{"compound": "Al2GaAs2Sb", "space_group": "P1, No. 1", "system": "cadmium-on-gallium substitution (Cd_Ga) (next to 3 As and 1 Sb), 1 in 4", "method": "r²SCAN", "cell parameter a [Å]": 4.129, "unit cell dimension b [Å]": 7.143, "unit cell dimension c [Å]": 11.05, "mean distance between the dopant and its 4 nearest neighbours [Å]": 2.639, "ΔV/V (per-atom volumes) [%]": 1.315}